Computed values

Formula  System  Functional  Remark  Ga 2p3/2 core ionization energy (relative to the vacuum level of the surface with no adsorbate, calibrated using one experimental peak) [eV]
amorphous InGaZnO₄ with 6.9 OH groups/nm²  surface Ga atom (bonded to 3 O, and to F of the adsorbate; 1.4 Å below the adsorbate-free surface's top heavy atom) beside intact adsorbed BF3, surface coverage 0.86 nm⁻²  r2SCAN ΔSCF on r2SCAN+rVV10 geometries  its lab check passed, but had no case like this; one small patch, and a learned potential made the glass; the surface is metastable, as it has a lower form; partly dissociated, with a bond stretched by over 18%; its calibration, in a metal, may not carry over; a bond of the surface opens  1122.77
pristine AlN (10-10) facet  Ga atom (bonded to 3 C, and to N of the surface) of intact adsorbed GaMe3, surface coverage 1.08 nm⁻²  r2SCAN ΔSCF on r2SCAN+rVV10 geometries  its lab check passed, but had no case like this; partly dissociated, with a bond stretched by over 18%; its calibration, in a metal, may not carry over; at best metastable, as a reacted form is lower  1121.89
bare monoclinic HfO2(-111)  Ga atom (bonded to 3 C, and to O of the surface) of intact adsorbed GaEt3, coverage 0.76 per nm²  PBEsol ΔSCF on r2SCAN+rVV10 geometries  its lab check passed, but had no case like this; its calibration, in a metal, may not carry over  1120.99
pristine GaN (10-10) facet  surface Ga atom (bonded to 3 N, and to Cl of the adsorbate; 0.1 Å below the adsorbate-free surface's top heavy atom) beside reacted SiH2Cl2 (split into ClH2Si (on Ga and N) and Cl (on Ga)), surface coverage 1.01 nm⁻²  r2SCAN ΔSCF on r2SCAN+rVV10 geometries  its lab check passed, but had no case like this; its calibration, in a metal, may not carry over; other products may be lower  1122.01